Compound, Symmetry, System, Method, Remark, Result
ZnCdAl4O8, F-43m, -, DFT-LDA, doubtful, hole effective mass (harmonic mean over directions) 0.899 m_e
In4P2AsSb, Cm, -, PET-OMAD-S (machine-learned potential), -, B_0 54 GPa
CoTiAl2, R3m, -, EAM (force field), doubtful: it relaxed to a cell whose proportions differ from the given one's by over 8%; without LO-TO splitting, maximum zone-center phonon frequency (no LO-TO splitting) 306 1/cm
Ag3SBr, R3, -, vdW-DF-cx, -, frequency of the lowest Γ-point optical mode (negative values denote imaginary frequencies) 56.05 1/cm
ordered Sn0.375Si0.625, Cmm2, +1% [100] uniaxial strain, DFT-LDA, -, volume per atom 24.1 Å3/atom
CuCoPtNi, Pmmm, +1.5% biaxial (100) strain at constant perpendicular cell length, DFT (PBEsol), -, density of states at the Fermi level 1.367 states/eV per atom; average Fermi velocity 2.485 10⁵ m/s; spin polarization near E_F -67.13 %; largest single-site spin moment (m_max) 1.822 μ_B
Al5P2As2Sb, R3m, -, SevenNet-0 (machine-learned potential), -, B_0 71 GPa
HfTiNb2N4, Pmm2, -, MACE-MPA-0 (machine-learned potential), -, volume per atom 10.7 Å3/atom
Ti4Co7Ge6, Im-3m, under 6 GPa, DFT (PBEsol), -, volume per atom 12.3 Å3/atom
ScAlGa2N4, R3m, +1.6% isotropic strain within the (0001) plane, vdW-DF, -, volume per atom 10.6 Å3/atom
Pb4Nb2O9, P-3m1, -, SevenNet-l3i5 (machine-learned potential), -, heat of formation -1.75 eV per atom
Ti3S2Se2Te2, C2/m, on the lattice of Hf3S2Se2Te2, r2SCAN+rVV10, doubtful, "near-Fermi-level density of states (DOS, window half-width ≈ 0.2 eV) 0.186 states/eV per atom"
RbLiTaNbO6, R3m, -, revPBE, -, volume per atom 13.8 Å3/atom
Ag3Ni3Sn2, Pm, -, PET-OMat-S (machine-learned potential), -, volume per atom 16.1 Å3/atom
ordered KCl0.5I0.5, P4/mmm, -, GW (G0W0@PBE), -, theoretical band-gap energy 6.60 eV
Ti3Mo3Si5, Cm, -, PET-OMat-S (machine-learned potential), doubtful: it relaxed to a cell whose proportions differ from the given one's by over 8%, volume per atom 16.5 Å3/atom